Compound; Space group; Theory; B_0 [GPa]
La3ZrIn12 intermetallic; P4/mmm, tetragonal; r2SCAN; 59